Computed values

SiF3 on Pt(111)
functional: optB88-vdW//rev-vdW-DF2
remark: the same calculation in rev-vdW-DF2 missed its lab check
formation energy E_f with respect to gaseous HF, SiH4 and H2: -5.35 eV

interstitial Ga near the interface of amorphous SiO2 on amorphous InGaZnO4 (model 2), 2.3 Å into the amorphous SiO2 from interface 2, bonded to 4 O at charge +3, bonded to 1 O at charge +1, Fermi level at the VBM of amorphous InGaZnO4, against α-Ga
functional: DFT-r2SCAN
remark: one site in one model; not converged with the cell's size; its depth differs with its charge; not checked against measurements
E^f (q = +3): -4.38 eV

AlI2 adsorbate on NiAl(100), Al-terminated
functional: RPBE//rev-vdW-DF2
remark: the same calculation in rev-vdW-DF2 missed its lab check; an adsorbate has partly split; some starts fell apart, so it may be short-lived
formation energy (reference species: Al(s), HI(g), H2(g)): -3.06 eV

near-interface V_S, amorphous SiO2 on 1L MoS2, 1.5 Å into the monolayer MoS2 from interface 1, at a site bonded to 3 Mo, Fermi level at the VBM of monolayer MoS2, against orthorhombic S8
functional: r²SCAN+rVV10
remark: one site in one model; a broken-symmetry spin state; not checked against measurements
E^f (q = -1): 4.34 eV

Ru(C6H6) adsorbate on the Al/Ru-terminated RuAl(110) facet
functional: RPBE//rev-vdW-DF2
remark: the same calculation in rev-vdW-DF2 missed its lab check
formation energy (reference species: Ru(s), CH4(g), H2(g)): 7.24 eV

atomic O adsorbed on Ru(10-15) precovered with 1.2 dmpd per nm², 1.69 nm² cell, dmpd: 2,4-dimethylpentadienyl
functional: rev-vdW-DF2
remark: this method missed its lab check on clean surfaces
ΔEf [H2O(g)/H2(g) reference]: -0.79 eV

O at an interstitial site in amorphous Ga-Zn oxide (Ga:Zn = 1:5 at. ratio), at a site where it rests at charge 0 as a peroxide ion, with O bonded to Ga at 1.93 Å, Zn at 2.03 Å, Zn at 2.18 Å, and O bonded to Zn at 2.07 Å, Ga at 2.25 Å, Fermi level at the conduction band minimum, against ½O2
functional: HISS
remark: a learned potential made the glass; not checked against measurements, and a related check on crystals missed; one site in one model; includes a lasting rearrangement of the glass
defect formation energy E^f[X^q] for q = -2: -2.37 eV

SiH3SiH2 adsorbed on Si-terminated NbSi2(10-12) precovered with 6.5 Br per nm², 1.53 nm² cell
functional: rev-vdW-DF2
remark: this method missed its lab check on clean surfaces; the surface itself rearranges; the layer rearranges into a higher form than its reference, and a lower one may exist; an adsorbed state may be short-lived
ΔEf [SiH4(g)/H2(g) reference]: -0.49 eV